formula & case & method & remark & migration barrier of the Ir_Rh–V_Rh complex in the [$\bar{1}$01] direction [eV] & migration barrier of the Ir_Rh–V_Rh complex in the [1$\bar{2}$1] direction [eV] \\
\hline
Ir diffusion along the coincidence interface of Rh(111) with Ti-terminated TiN(111) & matched at 16:13 surface cells, rotated by 13.9°, TiN strained by -0.4% and -0.4% & DFT (PBEsol) & the same calculation in r2SCAN missed its lab check; an idealized interface; metastable, as the host can rebuild around the defect & 2.19 & 2.19 \\